DFT results

| formula | space group | case | method | remark | result |
|---|---|---|---|---|---|
| wurtzite BeO | P63mc | B on Be's site next to F on O's site, charge -2, atom: Be with 2 O at 1.65 to 1.67 Å, 1 F at 1.73 Å and 1 B at 1.90 Å, 1.7 Å from the defect | PBEsol ΔSCF on r²SCAN geometries | such values missed their lab check, which had only other elements | core-level Be 1s binding-energy shift (relative to the perfect crystal) -1.95 eV |
| AlN (aluminum nitride) | - | H–Be defect pair (H_i–Be_Al), charge 0, atom: Be with 3 N at 1.72 Å and 3 Al at 2.59 Å, part of the defect | r²SCAN ΔSCF | such values missed their lab check, which had only other elements | core-level Be 1s binding-energy shift (relative to Be on Al's site at charge -1) 0.85 eV |
| wurtzite GaN | P63mc | Be on Ga's site next to F on N's site, charge -1, atom: Be with 1 F at 1.63 Å and 3 N at 1.75 to 1.82 Å, part of the defect | PBEsol ΔSCF on r²SCAN geometries | such values missed their lab check, which had only other elements | core-level Be 1s binding-energy shift (relative to Be on Ga's site at charge -1) 0.37 eV |
| InP (indium phosphide) | - | vacancy–Be defect pair (V_P–Be_In), charge 0, atom: Be with 3 P at 2.14 Å, part of the defect | PBEsol ΔSCF on r²SCAN geometries | such values missed their lab check, which had only other elements; one k-point can split like atoms by about 0.3 eV | core-level Be 1s binding-energy shift (relative to Be on In's site at charge -1) 0.53 eV |